Computed values

Formula; Symmetry; Theory; Remark; Average electron effective mass [m0]
h-BN; P63/mmc; DFT-PBE; -; 0.53
H12CuSnN2O6; P-1; MS2; doubtful; 3.85